DFT results

Compound  Space group  Case  Functional  Electronic DOS in a window of about ±0.2 eV centered on the Fermi energy [states/eV per atom]
trigonal TiHfBa<sub>2</sub>Se<sub>6</sub>  P-3m1  +3% uniaxial strain parallel to [0001]  r2SCAN+rVV10  0.164